Calculated properties

Calculations on a cobalt interstitial defect in rhombohedral GeTe with DD-RSH-CAM yield a nearest-neighbour Co–Te distance, charge state +2 of 2.73 Å and a nearest-neighbour Co–Te distance, charge state +1 of 2.70 Å.

With DD-RSH-CAM, we obtain for Co on Zn's site in ZnTe (F-43m) a nearest-neighbour Co–Te distance, charge state 0 of 2.65 Å, a Co dopant offset from the lattice site at q = 0 of 0.03 Å, a nearest-neighbour Co–Te distance, charge state -1 of 2.59 Å and a Co dopant offset from the lattice site at q = -1 of 0.12 Å.